Computed values

Task: estimate the PBE0@PBE result for Zn₅MgSe₆ [P3m1] (in the MgZn₅S₆ lattice).
Answer: computed smallest direct gap 3.937 eV

Q: What does DFT-HSE06 give for SnCd₂S₃ [Immm] (remark: doubtful)?
A: The computed smallest direct gap is 1.753 eV.

Q: What does DFT-HSE06 give for Zn₂CdMg₂Se₅ [I4̄m2] (+2.4% axial strain in the [100] direction)?
A: The computed smallest direct gap is 2.492 eV, the strain-induced change in total energy is 2.516 meV per atom and the σ_uniaxial (tensile > 0) is 1.367 GPa.

Q: What does DFT-PBEsol give for SnBa₂GeO₆ [P4/mmm] (under biaxial strain of -1.2% in the (001) plane)?
A: The computed smallest direct gap is 0.655 eV.